Relaxed structures from a DFT study of InAlP2 (P-4m2) with Sn on 3.12% of the In sites (3.4×10²⁰ cm⁻³); ordered alloy, periodic array of neutral dopants, at the undoped r2SCAN lattice

They can include metastable forms, forms that only their symmetry keeps from distorting, and reference structures, such as a clean host or a free molecule. Many lattices were held, and may come from another functional.

A doped cell (32 Al, 31 In, 64 P and 1 Sn atoms), relaxed in r2SCAN on the undoped crystal's lattice:
128
Lattice="16.0655 0 0 0 16.0655 0 8.0328 8.0328 11.3876" pbc="T T T"
Sn 0 0 0
In 8.033 0 0.002
In 4.02 4.02 0
In 8.033 4.017 0.001
In 12.045 4.02 0
In 4.017 8.033 -0.001
In 8.033 8.033 0
In 12.049 8.033 -0.001
In 4.02 12.045 0
In 8.033 12.049 0.001
In 12.045 12.045 0
In 4.03 16.066 0.014
In 12.035 16.066 0.014
P 4.017 2.012 1.554
P 8.033 2.01 1.554
P 12.048 2.012 1.554
P 16.066 2.03 1.574
P 4.016 6.025 1.553
P 8.033 6.025 1.553
P 12.049 6.025 1.553
P 16.066 6.022 1.553
P 4.016 10.04 1.553
P 8.033 10.041 1.553
P 12.049 10.04 1.553
P 16.066 10.044 1.553
P 16.066 14.035 1.574
P 4.017 14.053 1.554
P 8.033 14.056 1.554
P 12.048 14.053 1.554
Al 2.009 6.023 2.845
Al 6.026 6.024 2.846
Al 10.04 6.024 2.846
Al 14.056 6.023 2.845
Al 2.009 10.042 2.845
Al 6.026 10.042 2.846
Al 10.04 10.042 2.846
Al 14.056 10.042 2.845
Al 2.022 14.057 2.859
Al 6.028 14.057 2.85
Al 10.037 14.057 2.85
Al 14.043 14.057 2.859
Al 2.022 18.074 2.859
Al 6.028 18.074 2.85
Al 10.037 18.074 2.85
Al 14.043 18.074 2.859
P 6.025 4.016 4.139
P 10.041 4.016 4.139
P 14.06 4.016 4.139
P 18.071 4.016 4.139
P 6.025 8.033 4.139
P 10.041 8.033 4.139
P 14.058 8.033 4.139
P 18.073 8.033 4.139
P 6.025 12.049 4.139
P 10.041 12.049 4.139
P 14.06 12.049 4.139
P 18.071 12.049 4.139
P 6.025 16.066 4.14
P 10.041 16.066 4.14
P 14.057 16.066 4.143
P 18.074 16.066 4.143
In 4.015 4.018 5.694
In 8.033 4.012 5.69
In 12.05 4.018 5.694
In 4.018 8.033 5.691
In 8.033 8.033 5.69
In 12.048 8.033 5.691
In 16.066 8.033 5.694
In 4.015 12.048 5.694
In 12.05 12.048 5.694
In 8.033 12.053 5.69
In 16.066 12.05 5.696
In 4.021 16.066 5.698
In 8.033 16.066 5.694
In 12.045 16.066 5.698
In 16.066 16.066 5.698
In 16.066 20.081 5.696
P 8.033 6.024 7.245
P 12.049 6.028 7.249
P 16.066 6.026 7.248
P 20.082 6.028 7.249
P 8.033 10.042 7.245
P 12.049 10.038 7.249
P 16.066 10.04 7.248
P 20.082 10.038 7.249
P 8.033 14.057 7.247
P 12.049 14.057 7.248
P 16.066 14.058 7.248
P 20.082 14.057 7.248
P 8.033 18.074 7.247
P 12.049 18.074 7.248
P 16.066 18.073 7.248
P 20.082 18.074 7.248
Al 14.056 10.042 8.542
Al 18.075 10.042 8.542
Al 6.024 10.055 8.528
Al 10.041 10.055 8.528
Al 6.024 14.061 8.537
Al 10.042 14.061 8.537
Al 14.056 14.059 8.541
Al 18.075 14.059 8.541
Al 6.024 18.07 8.537
Al 10.042 18.07 8.537
Al 14.056 18.073 8.541
Al 18.075 18.073 8.541
Al 6.024 22.076 8.528
Al 10.041 22.076 8.528
Al 14.056 22.089 8.542
Al 18.075 22.089 8.542
P 10.063 8.033 9.814
P 14.055 8.033 9.834
P 18.076 8.033 9.834
P 22.068 8.033 9.814
P 14.058 12.049 9.834
P 18.073 12.049 9.834
P 10.045 12.05 9.833
P 22.086 12.05 9.833
P 10.042 16.066 9.834
P 14.057 16.066 9.835
P 18.074 16.066 9.835
P 22.089 16.066 9.834
P 10.045 20.081 9.833
P 14.058 20.082 9.834
P 18.073 20.082 9.834
P 22.086 20.081 9.833
In 8.033 12.063 11.374
In 8.033 16.066 11.386
In 8.033 20.068 11.374
